{"formula": "L12 ScPt3", "sg": "Pm-3m", "xc": "r²SCAN", "frequency of the lowest Γ-point optical mode [cm⁻¹]": 119, "highest zone-centre vibrational wavenumber excluding the longitudinal-optical (LO) shift [cm⁻¹]": 227}
{"formula": "Au5Al6O12", "sg": "P-62m", "xc": "r²SCAN", "frequency of the lowest Γ-point optical mode [cm⁻¹]": 67, "highest zone-centre vibrational wavenumber excluding the longitudinal-optical (LO) shift [cm⁻¹]": 770}